Q: What does DFT-PBEsol give for CoSi2 (space group P6/mmm) (at 4 GPa)?
A: The mass density is 5.374 g cm⁻³, the mean NN distance is 2.393 Å and the shortest Co–X distance (X any atom) is 2.465 Å.
In the lab, CoSi2 (Fm-3m) at ambient pressure shows a density of 4.9 g/cm³ (300 K).

Task: estimate the DFT-PBEsol result for Mn3CuF8 (space group P-42m).
Answer: net magnetization 0.35 Bohr magnetons per atom